When the ligand transfer O* + NbF5 → O-NbF4* + F*, which hands F to a top Al atom (originally bonded to 3 O) on amorphous Al2O3 with an unpassivated surface (1.11 nm² cell) is calculated with transition-state theory on RPBE//r²SCAN+rVV10 (remark: not checked against measurements; a higher saddle may lie on the way; a ligand has nearly transferred in the adsorbed state; one patch of a glass that a learned potential made; other bonds change too), the log10 of the rate constant of crossing the barrier in s⁻¹ (from the adsorbed state, 150 °C) is 10.1, the log10 of the rate constant of crossing the barrier in s⁻¹ (from the adsorbed state, 250 °C) is 10.8 and the log10 of the rate constant of crossing the barrier in s⁻¹ (from the adsorbed state, 350 °C) is 11.3.
When the reaction HfCl3* → HfCl2* + Cl* (further dissociation; following HfCl4 → HfCl3* + Cl*; the grafted Hf is bonded to three N of the surface) on bare (0001) surface of β-Si3N4 (1.50 nm² cell) is calculated with transition-state theory on HSE06-D3(BJ)//r²SCAN+rVV10 (remark: not checked against measurements), the log10 of the rate constant of crossing the barrier in s⁻¹ (100 °C) is 5.4, the log10 of the rate constant of crossing the barrier in s⁻¹ (200 °C) is 6.9, the log10 of the rate constant of crossing the barrier in s⁻¹ (300 °C) is 7.9 and the log10 of the rate constant of crossing the barrier in s⁻¹ (400 °C) is 8.6.